Computed values

r²SCAN ΔSCF on r²SCAN+rVV10 geometries predicts that a C atom (bonded to 3 H and Al; one of 2 alike) of intact adsorbed AlMe2Cl on bare amorphous Al2O3 substrate (θ = 0.90 nm⁻²) (remark: its lab check passed, but had no case like this; one small patch, and a learned potential made the glass; at best metastable, as a reacted form is lower) has an E_B(C 1s) (adsorbate-free surface E_vac = 0, calibrated to one experimental line) of 288.86 eV.
PBEsol ΔSCF on r²SCAN+rVV10 geometries gives a C atom (in C4H10Ga; bonded to 3 H and C; C-C 1.53 Å) of reacted GaEt3 (split into C4H10Ga (on W) and C2H5 (on W)) on clean W(110) (θ = 0.88 nm⁻²) (remark: its lab check passed, but had no case like this; other products may be lower; a charge-transfer final state, so the main line may lie higher) a C 1s core-level binding energy (CLBE, Fermi-level reference, aligned to one measured peak) of 284.65 eV.
HSE06 ΔSCF on r²SCAN+rVV10 geometries gives a C atom (in C3H6O; bonded to 3 H and C; C-C 1.51 Å) of reacted acetone (inserted into a surface Si-O bond) on amorphous SiO2 with 4.1 OH per nm² (coverage 0.69 per nm²) (remark: its lab check passed, but had no case like this; one small patch, and a learned potential made the glass; the surface is metastable, as it has a lower form; other products may be lower) an E_B(C 1s) (adsorbate-free surface E_vac = 0, calibrated to one experimental line) of 290.46 eV.
HSE06 ΔSCF on r²SCAN+rVV10 geometries predicts that a C atom (in CH5AlN; bonded to 3 H and Al) of the adsorbed product of the step N-AlMe2* + NH3 → N-AlMe(NH2)* + CH4 (earlier: AlMe3 monomer binds at N-H and loses Me as CH4) on β-Si3N4(0001) termination carrying 6.0 NH2 + 6.0 NH per nm² (θ = 0.67 nm⁻²) (remark: its lab check passed, but had no case like this; the product may have lower forms) has an E_B(C 1s) (adsorbate-free surface E_vac = 0, calibrated to one experimental line) of 287.41 eV.
r²SCAN ΔSCF on r²SCAN+rVV10 geometries gives a C atom (in C14H17Ru; bonded to 3 H and C; one of 2 alike) of reacted Ru(EtCp)2 (split into C14H17Ru (on Al and Ru) and H (on Ru)) on clean RuAl(110) (θ = 1.00 nm⁻²) (remark: its lab check passed, but had no case like this; other products may be lower; the hole is probably overscreened in this small cell) a C 1s core-level binding energy (CLBE, Fermi-level reference, aligned to one measured peak) of 285.16 eV.
r²SCAN ΔSCF on r²SCAN+rVV10 geometries predicts that a C atom (in C9H24HfN3; bonded to 3 H and C; C-C 1.53 Å; one of 2 alike) of the adsorbed product of the step Hf(NEtMe)4 → Hf(NEtMe)3* + NEtMe* on bare monoclinic HfO2(-111) (coverage 0.76 per nm²) (remark: its lab check passed, but had no case like this; the product may have lower forms) has an E_B(C 1s) (adsorbate-free surface E_vac = 0, calibrated to one experimental line) of 290.26 eV.
HSE06 ΔSCF on r²SCAN+rVV10 geometries gives a C atom (in C8H11O2Si; bonded to 2 C and Si) of the adsorbed product of the step Si-H* + SiPh(OMe)3 → Si-SiPh(OMe)2* + MeOH on silicon (100) surface in the 2×1 reconstruction with one hydrogen atom bonded to each dimer atom (θ = 0.85 nm⁻²) (remark: its lab check passed, but had no case like this; the product may have lower forms) an E_B(C 1s) (adsorbate-free surface E_vac = 0, calibrated to one experimental line) of 288.83 eV.
PBEsol ΔSCF on r²SCAN+rVV10 geometries predicts that a C atom (in CH3In; bonded to 3 H and In) of reacted InMe3 (split into CH3In (on Ru) and 2 × CH3 (on Ru)) on Ru(0001), with a quarter layer of O in hcp hollows (2×2) (coverage 0.99 per nm²) (remark: its lab check passed, but had no case like this; other products may be lower) has a C 1s core-level binding energy (CLBE, Fermi-level reference, aligned to one measured peak) of 283.86 eV.
RPBE ΔSCF on r²SCAN+rVV10 geometries predicts that a C atom (in C14H17Ru; bonded to H and C, and to 2 Ir of the surface) of reacted Ru(EtCp)2 (split into C14H17Ru (on Ir) and H (on Ir)) on clean Ir(111) (θ = 0.98 nm⁻²) (remark: its lab check passed, but had no case like this; other products may be lower) has a C 1s core-level binding energy (CLBE, Fermi-level reference, aligned to one measured peak) of 283.72 eV.
RPBE ΔSCF on r²SCAN+rVV10 geometries predicts that a C atom (in C9H17HfN2; bonded to H, 2 C and Hf; one of 5 alike) of reacted HfCp(NMe2)3 (split into C9H17HfN2 (on Mo and O) and C2H6N (on Mo)) on half-monolayer (2×1) phase of O in triply coordinated sites on Mo(110) (θ = 0.89 nm⁻²) (remark: its lab check passed, but had no case like this; other products may be lower) has a C 1s core-level binding energy (CLBE, Fermi-level reference, aligned to one measured peak) of 284.77 eV.
r²SCAN ΔSCF on r²SCAN+rVV10 geometries predicts that a C atom (bonded to H and 2 C, and to Si of the surface) of intact adsorbed acetylacetone (enol) on bare CoSi2(111), ending in a Si-Co-Si trilayer (coverage 0.91 per nm²) (remark: its lab check passed, but had no case like this) has a C 1s core-level binding energy (CLBE, Fermi-level reference, aligned to one measured peak) of 284.45 eV.
r²SCAN ΔSCF on r²SCAN+rVV10 geometries predicts that a C atom (bonded to 2 C and F; one of 2 alike) of intact adsorbed hexafluorobutadiene on clean (010) face of orthorhombic NiSi (Pnma, shortest axis b) (θ = 0.89 nm⁻²) (remark: its lab check passed, but had no case like this; the thin slab distorts; the surface is metastable, as it has a lower form; at best metastable, as a reacted form is lower) has a C 1s core-level binding energy (CLBE, Fermi-level reference, aligned to one measured peak) of 286.50 eV.